Simulation summary

Task: estimate the r²SCAN+rVV10 result for initially bare Rh(100), after adsorbing 0.9 H per nm² (1.15 nm² cell) (remark: its electronic state is in doubt).
Answer: n_bb,broken per simulation cell 0

Task: estimate the r²SCAN+rVV10 result for hydroxylated α-Al2O3(1-102), with 4.1 terminal OH and 4.1 bridging OH per nm², after replacing 5.8 OH per nm² by Cl (lateral cell area of 1.22 nm²) (remark: a rebuilt layer, which a real surface needn't reach; the starting surface has a lower form).
Answer: n_bb,broken per simulation cell 3

Q: What does r²SCAN+rVV10 give for I-covered Ru(101̄0) at a coverage of 1.1 I atoms/nm², starting from the clean surface (lateral cell area of 0.92 nm²) (remark: r2SCAN+rVV10's magnetism here may be an artefact)?
A: The n_bb,broken per simulation cell is 0.

Task: estimate the r²SCAN+rVV10 result for a reconstructed, initially clean β-Si₃N₄(0001) slab with 3 Br substituted for each of 1.3 N atoms per nm² (lateral cell area of 1.50 nm²) (remark: a rebuilt layer, which a real surface needn't reach).
Answer: n_bb,broken per simulation cell 5

Q: What does r²SCAN+rVV10 give for Cl-covered Ta(110) at a coverage of 4.3 Cl atoms/nm², starting from the clean surface (lateral cell area of 0.92 nm²)?
A: The n_bb,broken per simulation cell is 0.

Q: What does r²SCAN+rVV10 give for Br-for-OH exchanged AlN(101̄0) at 4.3 per nm², with one OH on each top Al and one H on each top N before the exchange (lateral cell area of 0.93 nm²) (remark: the starting surface has a lower form)?
A: The n_bb,broken per simulation cell is 0.

Q: What does r²SCAN+rVV10 give for initially bare hexagonal La2O3(0001), after adsorbing 7.5 HBr per nm² (1.20 nm² cell) (remark: a rebuilt layer, which a real surface needn't reach)?
A: The n_bb,broken per simulation cell is 28.

Q: What does r²SCAN+rVV10 give for initially bare ZrN(100), after adsorbing 1.2 I per nm² (0.84 nm² cell)?
A: The n_bb,broken per simulation cell is 0.

Q: What does r²SCAN+rVV10 give for anatase TiO₂(001) fluorinated with 4.7 terminal F nm⁻², plus 4.7 HF nm⁻² adsorbed (lateral cell area of 1.28 nm²) (remark: a rebuilt layer, which a real surface needn't reach)?
A: The n_bb,broken per simulation cell is 4.

Task: estimate the r²SCAN+rVV10 result for pristine rutile GeO₂(110) after substitution of 2 Br for each of 1.9 O/nm² (lateral cell area of 1.07 nm²) (remark: sensitive to the slab's thickness).
Answer: n_bb,broken per simulation cell 0

Q: What does r²SCAN+rVV10 give for reconstructed α-cristobalite SiO₂(101) bearing NH₂, after adsorption of 4.9 HF/nm² (lateral cell area of 1.63 nm²) (remark: the surface is metastable, as it has a lower form)?
A: The n_bb,broken per simulation cell is 0.

Q: What does r²SCAN+rVV10 give for initially bare Nb(110), after adsorbing 1.1 O per nm² (0.92 nm² cell)?
A: The n_bb,broken per simulation cell is 0.